Computed values

## 2H-MoS₂, pair made of H at an interstitial site and a Se-on-S substitution, 2H polytype, at the measured lattice, charge +1, atom: Mo with 5 S at 2.37 to 2.40 Å and 1 Se at 2.53 Å, 2.5 Å from the defect
HSE06 ΔSCF on r2SCAN geometries results
remark: such values missed their lab check, which had only other elements
EB(Mo 3d) − EB(Mo 3d, perfect crystal): 0.37 eV